Simulation summary

tetragonal tantalum monophosphide [I41md], suspended (001)-oriented film, 1.14 nm in thickness,, asymmetric slab of 8 atomic layers, ordered H adlayer (9 atoms/nm²) on the Ta-terminated top surface by PBEsol on rescaled r²SCAN geometries (remark: not checked against measurements) -> E_ads per H atom (vs. ½ H2, negative = exothermic, ZPE excluded) -1.15 eV